Within r2SCAN, an H atom (neighbours In at 1.98 Å (which has 4 O), In at 2.08 Å (5 O); nearest O at 2.53 and 2.58 Å) at an O vacancy with one H 3.3 Å away (charge -1; as H on metal; the missing O was bonded to 3 In and 1 Zn; the metals nearest to the vacant site are In at 1.7 Å, In at 2.1 Å, In at 2.5 Å, In at 2.7 Å and Zn at 3.7 Å) in amorphous In-Ga-Zn-O (In:Ga:Zn = 3:1:2) (remark: such values missed their lab check, which had only other elements; a learned potential made the glass; it may ionize in a larger cell; metals trap two of the electrons, and in HSE06 such forms are almost never as stable as charge +1) is found to have a quadrupole coupling C_Q of ²H of 0.037 MHz and a field-gradient asymmetry η of 0.13.

Within optB88-vdW//rev-vdW-DF2, the reaction Pt(MeCp)* → Pt(cyclo[C(CH2)CHCHCHCH])* + H* on Pt(111) (remark: this method puts whole depositions too far uphill; an adsorbate's ring lies on the surface, and has nearly left its metal) is found to have a reaction energy (each species adsorbed separately) of 0.09 eV.